Computed values

With r2SCAN, we obtain for interstitial oxygen near the interface between amorphous HfO2 and the underlying amorphous InGaZn4O7 (0.1 Å deep into amorphous InGaZn4O7 (interface 2), Q = +2 bonded to 2 O, Q = -2 bonded to 1 Ga + 1 Hf + 1 Zn) (remark: one site in one model; the glass itself may hold the carrier; the same calculation in HSE06 missed its lab check) a (+1/0) charge transition level above the VBM of amorphous InGaZn4O7 of 0.86 eV.
Calculations on Sn on Zn's site near the interface of amorphous Al2O3 on amorphous InGaZn4O7 (2.7 Å into the amorphous InGaZn4O7 from interface 2, at a site bonded to 4 O) with r2SCAN (remark: one site in one model; a metastable level in HSE06; the glass itself may hold the carrier; not converged with the cell's size; the same calculation in HSE06 missed its lab check) yield a (+1/0) charge transition level above the VBM of amorphous InGaZn4O7 of 0.71 eV.